Calculations on perovskite H$_3$LiNi with r2SCAN meta-GGA yield a mean atomic volume of 7 Å^3/atom.
With HSE06 hybrid DFT, we obtain for monoclinic Na$_2$O$_6$OsV [C2/m] a magnetization M of 0.0 μ_B/atom.